Simulation summary

1. tetragonal Sc<sub>3</sub>InN<sub>4</sub> (I4/mmm), C substitutional on N (C<sub>N</sub>) (next to 2 In and 4 Sc), x_C = 6.25%: DFT-PBEsol (remark: doubtful) total magnetic moment per cell 0.272 Bohr magnetons, largest local spin magnetic moment μ<sub>spin</sub> 0.074 Bohr magnetons
2. tetragonal Li<sub>4</sub>OBr<sub>2</sub>(100) surface (I4/mmm), 5.8 Å slab: r²SCAN+D3(BJ)-ATM CBM depth below vacuum 1.60 eV